First-principles data

When cubic LaPdRuY (110) (F4̄3m) (4.9 Å film) is calculated with vdW-DF3-opt1 (remark: doubtful: it includes the strain energy of another functional's geometry), the γ_surf is 1.06 J/m2.

We ran r²SCAN+SOC on hexagonal GaIn₂Mg₆ (101̄0) (P6̄2m) (6.9 Å film) (remark: doubtful: it includes the strain energy of another functional's geometry) and found that its γ_surf is 0.67 J/m2.

When monoclinic HfO₆PbSr₂ (010) (P2₁/c) (11.8 Å film) is calculated with r2SCAN, the γ_surf is 1.23 J/m2.

When monoclinic Ga₂GeSr₂ (001) (C2/m) (10.5 Å film) is calculated with PET-MAD-S 1.6 (machine-learned potential), the γ_surf is 0.72 J/m2.